With r2SCAN meta-GGA, we obtain for a Sn_Pb center (site 3 of 3) in Pb3HfZr2O9 (P3m1, No. 156) (1-in-9 replacement) a lattice constant a of 5.886 Å, a lattice constant c of 7.312 Å, a mean distance from the doped site to its 3 nearest neighbours of 2.204 Å and a change in volume per atom of 0.018 %.